At the DFT-PBEsol level, monoclinic Na2Ag2Sb4Se7S (space group Cm, No. 8) shows an energy of mixing from Ag4Sb4Se7S and Na4Sb4Se7S in the R3m structure of 13.78 meV/atom.